DFT-r2SCAN gives K2YbNb6Cl18 [R-3] a spin polarisation at the Fermi level of -87 %.

DFT-r2SCAN predicts that Nb₄CP₂ [#189] has a bare intraband plasma frequency ħω_p of 2.90 eV, a smallest principal value of unscreened ħω_p of 2.52 eV, a lowest volume plasmon energy Ep of 21.52 eV, an opaque-surface solar absorptance α_sol of 42 %, a daylight transmission at 10 nm thickness of 19 % and a hyperbolic spectral bandwidth Δ(ħω) of 0.00 eV.

DFT-r2SCAN predicts that Ti₂VSi₆ [#21] has a mean net atomic charge of Ti from Bader analysis of 1.25 e, a mean net atomic charge of V from Bader analysis of 0.91 e and a mean net atomic charge of Si from Bader analysis of -0.57 e.

DFT-r2SCAN gives Cu₄HfSe₄ [#121] an average Bader volume per Cu atom of 15.3 Å3, an average Bader volume per Hf atom of 13.8 Å3 and an average Bader volume per Se atom of 27.8 Å3.

r2SCAN+U gives CdCo₃P₈O₂₄ [#5] an energy above hull (E_hull) of 3 meV atom⁻¹ and a ρ of 3.46 g/cc.

r2SCAN+U gives MgTi₈O₁₆ [#1] a formation energy of -3.21 eV atom⁻¹.

DFT-r2SCAN gives Sr2LaRh [P4/nmm] an electric field gradient (EFG) Vzz at lanthanum nuclei of 3.27 ×10²¹ V/m², an electric field gradient asymmetry η at the lanthanum nucleus of 0.00, an absolute value of the nuclear quadrupole coupling constant of lanthanum of 16.3 MHz, a highest ν_NQR(La) of 3.49 MHz, an electric field gradient (EFG) Vzz at rhodium nuclei of 0.78 ×10²¹ V/m² and an electric field gradient asymmetry η at the rhodium nucleus of 0.00.

r2SCAN+U gives PbPuV2O8 [C2/m] a saturation magnetic polarisation Js of 0.24 T.

r2SCAN+rVV10 gives Rb6O2Se [P31m] an in-plane electron effective mass m*ab of 0.37 m_e and an electron effective mass me* along the c direction of 0.35 m_e.

r2SCAN+rVV10 shifted to the HSE06 gap predicts that C12H10CdN2O8 [P2/c] has a RI at 589 nm (along b) of 1.70, a refractive index at 589 nm in a direction 33° from the a axis of 1.92 and a principal index of refraction at λ = 589 nm with vibration direction 29° from c of 2.05.

r2SCAN shifted to the HSE06 gap predicts that Sc₂Ti₂O₇ [#12] has an E_onset (direct absorption, α = 1/μm) of 5.58 eV, a computed offset of the absorption onset above the band gap of 0.14 eV, an E_onset (direct absorption, α = 10/μm) of 5.62 eV, a coefficient of direct absorption for 589 nm light of 0.00 per μm and a limiting efficiency of a 0.5-micrometre-thick solar cell based on the direct absorption spectrum of 0.0 %.

r2SCAN+U+rVV10 gives TiCl3 [C2/m] an electron mass in a direction 21° away from the perpendicular to the b–c plane of 6.0 m_e and an electron mass 21° off the c-axis of 18 m_e.

DFT-r2SCAN gives SrCa₂Ir [#62] a volume-specific absorption cross-section σ_abs/V of a small sphere in H₂O (400–700 nm) of 24 μm²/μm³ and a volume-specific absorption cross-section σ_abs/V of a small sphere in H₂O (700–1350 nm) of 7.3 μm²/μm³.

DFT-r2SCAN predicts that Mn₃FeS₆ [#148] has a saturation magnetic polarisation Js of 0.46 T and a spin polarisation at the Fermi level of 100 %.

DFT-r2SCAN predicts that Cu₂MgGaS₄ [#121] has a plasma energy ħω_p of 2.30 eV, an rms electron group velocity at EF of 2.46 ×10⁵ m/s, a bulk resistivity × electron mean free path of 25.6 ×10⁻¹⁶ Ω m², a min. plasma freq. of 1.80 eV, a maximum Drude plasma frequency of 2.52 eV and a ρ0λ along the best axis of 21.9 ×10⁻¹⁶ Ω m².

r2SCAN + spin-orbit coupling predicts that C₁₀H₁₆BrN₂S₄Sb [#2] has a spin-orbit-induced spin splitting in the valence band of 0.00 meV, a valence-band spin-splitting constant of 0.00 eV Å, a spin-splitting energy ΔE (CB) of 0.00 meV and a spin-splitting parameter α of the conduction band of 0.00 eV Å.